compound, case, functional, remark, molecular adsorption energy (negative if bound) [eV]
a-HfO₂ with a surface OH coverage of 6.7 per nm², "H2O adsorbed on a full inhibitor layer of butyl(dimethylamino)dimethylsilane (bound by SiMe2(nBu)(NMe2) + H* → SiC6H15* + C2H7N; 2.5 per nm²), slab cell with a surface area of 1.19 nm²", optB88-vdW//r2SCAN+rVV10, r2SCAN+rVV10 missed its lab check on layers' densities and losses; one patch of a glass that a learned potential made, -0.98
bare tungsten(110), "Mo(CO)6 adsorbed on a full inhibitor layer of trimethoxy(phenyl)silane (bound by SiPh(OMe)3 → SiC9H13O3* + ½ H2; 1.3 per nm²), slab cell with a surface area of 1.48 nm²", optB88-vdW//r2SCAN+rVV10, not checked against measurements, -0.86